AgBaGa₃Hg (space group P6₃/mmc, #194)
functional: optB88-vdW
remark: doubtful: it includes the strain energy of another functional's geometry
energy of mixing ΔE_mix (reference states: BaAg₂Ga₃ and BaHg₂Ga₃, both in space group P6/mmm): 7.850 meV per atom